Within PET-OMat-S (machine-learned potential), MnFePd2Ni4 (P4/mmm) (+1% biaxial strain in the (001) plane) is found to have an energy difference ΔE with respect to the unstrained lattice of 1.540 meV per atom and a ⟨σ∥⟩ (tension positive) of 1.925 GPa.
Within r²SCAN, CN3Nb2Ta2 (Cm, no. 8) (uniaxial strain ∥ [100]: -3%) is found to have a distance from Ta to its farthest first-shell neighbor of 2.237 angstrom and an average strain perpendicular to the loading direction of 0.788 %.
Co5Cr (Cmmm, no. 65) was studied in MACE-MPA-0 (machine-learned potential), where its lowest ω_opt(Γ) (< 0 if imaginary) equals 150.6 cm-1.
Nb3Pt8W (Immm, no. 71) was studied in AM05 (remark: doubtful: it includes the strain energy of another functional's geometry), where its E_f equals -0.56 eV/atom.
Within PET-OMat-S (machine-learned potential), Cu4ScZr3 (I4/mmm, no. 139) (42% unlike-species pairs, I4/mmm ordering) is found to have an E_f of -0.15 eV/atom.
MgCd5S3Te3 (P3m1) (on the lattice of MgHg5S3Te3) was studied in M08-SO, where its theoretical minimum direct band gap equals 2.473 eV.
Within PBEsol, C2HfN2W3 (R-3m, no. 166) is found to have a lowest ω_opt(Γ) (< 0 if imaginary) of 19.05 cm-1.
Within r²SCAN, VPdPt (Pmmn) is found to have a mean density of states in a window of roughly ±0.4 eV centred on EF of 0.734 states/eV per atom and a configurational energy (Pmmm ordering taken as zero) of 1.639 meV per atom.